Simulation summary

Compound	Space group	Case	Functional	Remark	Result
Na2SnGeCl6	R3	under uniaxial strain of -0.5% in the [1-100] direction	r²SCAN	without LO-TO splitting	highest optical phonon frequency at Γ 295 cm^-1
Li3Tl	Fm-3m	+1% biaxial strain in (111), no Poisson relaxation	r²SCAN	-	mean distance to the closest neighbouring atom 2.874 Å; smallest first-neighbour distance of lithium 2.873 Å; maximum first-shell Li–neighbour separation r_max 2.902 Å